Simulation summary

| compound | symmetry | system | functional | remark | total spin moment per cell [μB] | maximum local spin moment [μB] |
|---|---|---|---|---|---|---|
| cadmium mercury zinc sulfide CdHgZn2S4 | No. 160 | Sb_S (next to 3 Hg and 1 Zn), 1 in 16 | r²SCAN | doubtful: the moment doesn't fit the electron count, so bands are partly filled on this k-mesh | 0.778 | 0.173 |